r2SCAN+U+rVV10 gives monoclinic Co$_{2}$SbBr$_{8}$ [C2/m] a theoretical energy gap of 0.18 eV.
hybrid DFT (HSE06) gives monoclinic EuNpO$_{4}$ [C2/c] a theoretical energy gap of 2.65 eV.
hybrid DFT (HSE06) predicts that monoclinic PbMgHg$_{2}$F$_{8}$ [P2/m] has a theoretical energy gap of 3.82 eV.
hybrid DFT (HSE06) predicts that rhombohedral Bi$_{2}$ZnZrO$_{6}$ [R3] has a theoretical energy gap of 4.26 eV.
DFT (r2SCAN) predicts that Sr3Ga2ZrO8 [P-3m1] has a theoretical energy gap of 4.20 eV.
hybrid DFT (HSE06) predicts that Cs3KCd2Sn2 [Pm] has a theoretical energy gap of 0.66 eV.
hybrid DFT (HSE06) predicts that BaAg2S2 [Pnma] has a theoretical energy gap of 1.38 eV.
DFT (r2SCAN) gives monoclinic KAcPtO$_{3}$ [C2/m] a theoretical energy gap of 0.76 eV.